compound, symmetry, theory, harmonic mean of the directional hole effective masses [m₀], VRH shear modulus G [GPa], VRH Young's modulus [GPa], second-order elastic constant C11 [GPa], second-order elastic constant C12 [GPa]
HfS2, Fd-3m, GGA-PBEsol, 0.385, 31.45, 76.86, 75.74, 31.19